DFT results

ordered ScMg0.5Zn0.5 (space group P4/mmm) | r²SCAN | DOS(EF) 0.99 per eV per atom